Crystal, Symmetry, System, Method, Remark, Result
Si4O5N2 in non-crystalline form, -, "reaction Si-N + HBr → Si-Br + H-N of one molecule with one Si-N bond, reactant complex, 1.73 Å bond chosen as representative, attacked site SiO_3N_1, leaving N bound to 3 Si at 111° and 117° to the reacting bond", r²SCAN+rVV10, a learned potential made the glass, distance from the attacked Si to the leaving N 1.73 Å; distance from the attacked Si to the molecule's Br 4.74 Å; distance from the molecule's Br to the transferred H 1.44 Å; distance from the leaving N to the transferred H 5.97 Å
oxygen vacancy near the a-ZrO2/a-Al2O3 interface, -, "5.4 Å into the amorphous ZrO2 from interface 1, total charge 0, reaction: the O vacancy + H2 → 2 H on its cations", r²SCAN+rVV10, "one path at one site in one model; the start was held apart, and is no minimum; the H2 is bound to the site; not checked against measurements", reaction energy (final less initial state) -1.60 eV
HfO2 on Si(001), -, Hf atom (bonded to 5 O at 2.01 to 2.17 Å and 1 Hf at 3.46 Å; 2.0 Å from the defect's centre; 6.7 Å into the amorphous HfO2 from the interface) at an O vacancy (charge 0; 6.6 Å into the amorphous HfO2 from the interface) in a stack, HSE06 ΔSCF, atoms' shifts narrowly missed their lab check; one small model of the interface; the frozen core made Hf's shifts 21% too large in test molecules, core-level Hf 4f binding-energy shift (relative to the same atom without the defect) -0.36 eV
"Al/Ta co-substituted Pca2₁ ZrO2 (Al on 6.25% of cation sites, Ta on 6.25% of cation sites)", -, "film constrained in plane to the (001) net of the polar phase, biaxially strained by 0%, own lowest-energy orientation, alloy modeled by one Zr28Al2Ta2O64 SQS", GGA-PBEsol, not checked against measurements, shortest edge of the pseudocubic cell 5.012 Å; middle edge of the pseudocubic cell 5.046 Å; longest edge of the pseudocubic cell 5.257 Å
reaction Ni(dmap)2(g) + AlH3(N(CH3)3)(g) → NiAl(s) + 2 CH3N(CH3)CH2C(CH3)O(g) + N(CH3)3(g) + 5/2 H2(g), -, dmap: 1-dimethylamino-2-propoxide, CCSD(T) with measured sublimation enthalpies and rev-vdW-DF2's formation energy of the solid, -, reaction enthalpy at 298 K 0.26 eV
amorphous In-Ga-Zn oxide (In:Ga:Zn = 1:3:6), -, "Zn atom (bonded to 3 O; to 4 O without the defect; 2.88 Å from the defect) at an O vacancy holding one H (charge -1; as H on metal; the missing O was bonded to 1 Ga and 3 Zn; nearest metals Zn at 1.5 Å, Ga at 1.7 Å, Zn at 2.0 Å, Zn at 2.3 Å and Ga at 3.4 Å)", LAK on r²SCAN geometries, "such values missed their lab check; a learned potential made the glass; metals trap two of the electrons, and in HSE06 such forms are almost never as stable as charge +1", quadrupole coupling C_Q of ⁶⁷Zn 48.2 MHz
TiSi, Pnma, "In_{i} diffusion, cell edges ordered b < c < a", RPBE on r²SCAN geometries, not checked against measurements, "migration barrier (along [100]) 2.05 eV; migration barrier (in all three dimensions) 2.65 eV; solution energy at the highest saddle (against bulk In) 7.73 eV; energy of the true interstitial above the lowest form, where it takes a host atom's site 1.79 eV; migration barrier as a true interstitial, never resting on a host atom's site 0.85 eV"
the gas-phase abstraction Ir(cod)Cp + CH3 → Ir(cyclo[CH2CH2CHCHCH2CHCHCH])Cp + CH4, -, "cod: 1,5-cyclooctadiene", ωB97X-D3(BJ), -, reaction entropy at 298 K and 1 bar 3.0 J/(mol K); zero-point contribution to the reaction enthalpy 1.6 kJ/mol
H loss from SiH3CH3* to give SiH2CH3* and H* on the Si-terminated (111) facet of CoSi2 already carrying 5.4 Co adatoms per nm², -, surface cell area 1.12 nm², rev-vdW-DF2, not checked against measurements; an adsorbed state may be short-lived; it may split as it lands, reaction energy (each species adsorbed separately) -0.75 eV
bare Re(0001), -, "ordered monolayer of the amine C10H6F17N (R-NH2 → RNH2*, R = 1H,1H,2H,2H-perfluorodecyl), 3.05 molecules per nm², 1 per cell", BEEF-vdW on rev-vdW-DF2 geometries, not checked against measurements, "reaction energy per molecule (from the uncoated surface and the gas, negative if favourable) -1.37 eV; work function of the uncoated surface 5.23 eV"
gas-phase dissociative ionization e⁻ + ScCl2(NHtBu) → ScCl2 + NHtBu⁺ (rearranged) + 2 e⁻, -, -, CCSD(T)//ωB97X-D3(BJ), not checked against measurements, thermochemical threshold energy at 0 K 9.65 eV
Cu(110) (clean surface), -, "surface Cu atom (bonded to H and 7 Cu; level with the adsorbate-free surface's top heavy atom; one of 2 alike) beside the adsorbed product of the step H2 → H* + H* (H2 dissociates at a bond to H), areal coverage of 0.93 per square nanometer", r²SCAN+rVV10, the product may have lower forms, bond length Cu-H 1.61 Å; shortest bond length Cu-Cu 2.47 Å; longest bond length Cu-Cu 2.55 Å
Si(111) with a monolayer of H (one on each outermost Si atom), -, "etch step (*Si)GeI3 + H2O(g) → *SiH + GeI3(OH)(g) (H2O breaking the last Ge-Si back bond), 1.15 nm² surface cell", r²SCAN+rVV10, a structure isn't fully relaxed, zero-point correction to the activation barrier (from the adsorbed state) -0.04 eV; zero-point correction to the transition-state energy (relative to the separated reactants) 0.00 eV
wurtzite ZnO, -, "vacancy–silver defect pair (V_{Zn}–Ag_{Zn}), charge 0, spin 1/2, about Cs symmetry, nucleus: O with 3 Zn at 2.01 Å, with the most spin", PBEsol on HSE06 geometries, not a gapped ground state in this method, isotropic ¹⁷O hyperfine coupling a -16.2 MHz; axial ¹⁷O hyperfine coupling b (A∥ = a + 2b) -54.7 MHz; quadrupole coupling eQVzz/h of ¹⁷O -2.75 MHz; net spin on the atom (in its Voronoi cell) 0.398 electrons
HfC, Fm-3m, "Ta in solid solution, rich limits from the elemental reference phases or the onset of spontaneous vacancy formation, neglecting secondary compound phases", PBEsol on r²SCAN geometries, not checked against measurements, "equilibrium activation energy of diffusion as an interstitial, from its most stable site (Hf-rich) 12.05 eV; equilibrium activation energy of diffusion as an interstitial, from its most stable site (C-rich) 13.27 eV"
defect complex of Ge_Zn and H near the interface of amorphous HfO2 on amorphous InGaZn4O7, -, 1.7 angstroms inside the InGaZn4O7 (amorphous) from interface 1, r²SCAN, one site in one model; this method missed its lab check, O-H bond length (charge state +3) 1.002 Å; harmonic O-H stretch wavenumber (charge state +3) 2972 cm-1; anharmonic O-H stretch wavenumber (charge state +3) 2516 cm-1; harmonic O-D stretch wavenumber (charge state +3) 2163 cm-1; anharmonic O-D stretch wavenumber (charge state +3) 1933 cm-1
otherwise uncovered (110) GaAs at a lateral lattice strain of −1.5%, -, "reaction CH3* + H* → CH4(g) (recombinative desorption) at two bonded surface atoms (Ga-CH3 and As-H), 1.31 nm² surface cell", transition-state theory on RPBE//r²SCAN+rVV10, r2SCAN+rVV10 missed its lab check on barriers; a higher saddle may lie on the way, log10 of the rate constant of crossing the barrier in s⁻¹ (400 °C) 2.4; log10 of the rate constant of crossing the barrier in s⁻¹ (550 °C) 4.4; log10 of the rate constant of crossing the barrier in s⁻¹ (700 °C) 5.7
hydroxylated h-La2O3(0001) with 10.0 OH nm⁻², -, "N atom (in C7H12HfNO; bonded to 2 C and Hf, and to La of the surface) of the adsorbed product of the step O-Hf(C5H5)(NMe2)2* + H2O → O-Hf(C5H5)(NMe2)(OH)* + HNMe2 (earlier: HfCp(NMe2)3 binds at O-H and loses NMe2 as HNMe2), areal coverage of 0.83 per square nanometer", PBEsol ΔSCF on r²SCAN+rVV10 geometries, "not checked against measurements; one of several forms of this termination; the surface is metastable, as it has a lower form; the product may have lower forms; a little less sure, as it converged slowly", "core-level N 1s binding-energy shift (relative to N bonded to 2 C and Hf in gaseous HfCp(NMe2)3, a mean over 3 such atoms) -1.67 eV"
"the aqueous oxidation of the Si-Si bond of SiH(OH)-Si on an edge of a ten-atom cage cut from silicon and capped with H, as on a (100) face (a cluster model of silicon) by H2O2 with HCl", -, "3 further explicit waters, etchant at 1 mol/L, its parts already together, multistep oxidation", r²SCAN-D4/SMD//B3LYP-D4, this method missed its lab check; the change with temperature is unreliable, "log10 of the Eyring rate per bond in s⁻¹ (80 °C, 1 mol/L of preassociated etchant) 0.2"
the reaction SiH2I2* → SiHI2* + H* on Si-terminated NbSi2(10-12) precovered with 3.9 N(CH3)2 per nm², -, 1.53 nm² cell, optB88-vdW//rev-vdW-DF2, "not checked against measurements; an adsorbed state may be short-lived; it may split as it lands; the surface itself rearranges; a bond is so stretched that an adsorbate may be little more than its pieces; the layer rearranges into a higher form than its reference, and a lower one may exist", reaction energy (each species adsorbed separately) -0.48 eV
baddeleyite-type HfO2, -, "yttrium–carbon defect pair (Y_{Hf}–C_{O}), charge +2, spin 1/2, on the O site with 3 Hf at a mean 2.08 Å, about C1 symmetry, nucleus: Hf with 7 O at 2.09 to 2.20 Å, 2.92 Å from the atom with the most spin", r²SCAN on HSE06 geometries, -, net spin on the atom (in its Voronoi cell) 0.011 electrons
Pt(111) with adsorbed cyclo-CCCHCHCHCH, -, -, rev-vdW-DF2, -, shortest bond from adsorbate C to surface Pt 2.01 Å; longest C-C bond length within the adsorbate 1.42 Å
"loss of one F atom from adsorbed MoO2F2 to the Mo(110) surface, leaving MoO2F* and F*, at a C2H5 precoverage of 3.6 per nm²", -, surface cell area 1.12 nm², harmonic transition-state theory on r²SCAN+rVV10//rev-vdW-DF2, "the same calculation in rev-vdW-DF2 missed its lab check on clean surfaces' barriers; may be too fast, as any rise to the separated fragments isn't counted", "log10 of the forward rate constant in s⁻¹ (200 °C) 7.8; log10 of the forward rate constant in s⁻¹ (300 °C) 8.7; log10 of the forward rate constant in s⁻¹ (400 °C) 9.4; log10 of the reaction probability per collision from the gas (300 °C, if the layer doesn't block it) 0.0"
monoclinic ZrO2, -, "hafnium–aluminum defect pair (Hf_{Zr}–Al_{Zr}), charge -1, atom: O with 1 Al at 1.86 Å, 1 Zr at 2.03 Å and 1 Hf at 2.14 Å, 1.9 Å from the defect", r²SCAN ΔSCF, such values missed their lab check, core-level O 1s binding-energy shift (relative to the same site in the perfect crystal) -0.22 eV; core-level O 1s binding-energy shift (relative to the mean over O's sites in the perfect crystal) -0.44 eV; initial-state part of the O 1s shift (relative to the same site in the perfect crystal) -0.45 eV; final-state (screening) part of the O 1s shift (relative to the same site in the perfect crystal) 0.23 eV
clean In0.5Ga0.5As(110), -, "O atom (bonded to H and C; donating an H bond to O) of intact adsorbed acetylacetone (enol), areal coverage of 0.69 per square nanometer", HSE06 ΔSCF on r²SCAN+rVV10 geometries, "its lab check passed, but had no case like this; the alloy is an ordered stand-in; less sure, as electrons probably drifted into a level that the hole pulls down", "core-level O 1s binding energy (from the vacuum level of the adsorbate-free surface, calibrated to one measured line) 538.56 eV"
amorphous indium zinc oxide with an atomic In:Zn ratio of 1:1, -, "O atom (bonded to 2 In and 1 Zn; 1.80 Å from the defect) at an O vacancy with one H 4.2 Å away (charge +1; as H on metal; the missing O was bonded to 3 In and 1 Zn; the metals nearest to the vacant site are In at 2.0 Å, In at 2.3 Å, In at 2.5 Å, Zn at 2.6 Å and Zn at 2.6 Å)", HSE06 on r²SCAN geometries, such values missed their lab check; a learned potential made the glass, quadrupole coupling C_Q of ¹⁷O 4.39 MHz
clean anatase TiO2 (001) slab, -, "etch step HCl(g) → Cl (on 1 Ti) + H (on 1 O), with the surface's Ti-O parted (HCl splitting its H-Cl bond, starting over Ti and O), 1.28 nm² surface cell", ωB97M-V//r²SCAN+rVV10, "not checked against measurements; other bonds change too; the surface is metastable, as it has a lower form", "energy of the same dissociation (from the separated reactants to its lowest product found, which may be bonded otherwise than in the equation) -2.22 eV"
Al(CH3)2F adsorbate on the Al/Ru-terminated RuAl(110) facet, -, -, optB88-vdW//rev-vdW-DF2, "the same calculation in rev-vdW-DF2 missed its lab check; some starts fell apart, so it may be short-lived", "adsorption energy (negative if bound) -1.78 eV; formation energy (against Al(s), CH4(g), HF(g) and H2(g)) -2.11 eV"
Al(CH3)2Cl2 adsorbed on Al/Cu-terminated η2-CuAl(001) (axes b < c < a), -, -, RPBE//rev-vdW-DF2, "the same calculation in rev-vdW-DF2 missed its lab check; some starts fell apart, so it may be short-lived", "formation energy (against Al(s), CH4(g), HCl(g) and H2(g)) -1.90 eV"
"antipolar orthorhombic (Pbca) Hf0.5Zr0.5O2 doped with 12.5 cat.% La, charge-compensated by oxygen vacancies on 3.12% of the O sites", -, "film constrained in plane to the (001) net of the polar phase, biaxially strained by +2%, own lowest-energy orientation, alloy modeled by one Hf14Zr14La4O62 SQS", r²SCAN, not checked against measurements; the polar phase is strongly distorted, energy relative to the polar Pca21 film -5.5 meV per formula unit
bare TiN(100), -, "Cl atom (bonded to Ti of the surface) of the adsorbed product of the step SiCl3* → SiCl2* + Cl* (earlier: Si2Cl6 dissociates at its bond to SiCl3; SiCl3 = trichlorosilyl), coverage 0.86 per nm²", RPBE ΔSCF on r²SCAN+rVV10 geometries, "its lab check passed, but had no case like this; the program warned about the relaxation's electronic state; the product may have lower forms", "core-level Cl 2p3/2 binding energy (from the Fermi level, calibrated to one measured line) 197.88 eV"
MoC, P-6m2, "F trapped at a vacancy of C, F next to 6 Mo and 8 C", r²SCAN, not checked against measurements, "binding energy of interstitial F to the vacancy (positive if they attract, without zero-point energy) 4.81 eV; binding energy of interstitial F to the vacancy (positive if they attract, with zero-point energy) 4.86 eV"